Formula  Symmetry  Method  Unscreened plasma energy of free electrons [eV]  Least unscreened plasma energy over polarisations [eV]  Lowest plasmon [eV]  Plasmonic quality −ε1/ε2 at 633 nm  Sunlight absorbed by an opaque piece [%]  Daylight through a 10 nm film [%]
Mg₁₄YSi  Amm2  r²SCAN  4.12  3.53  11.64  1.4  18  21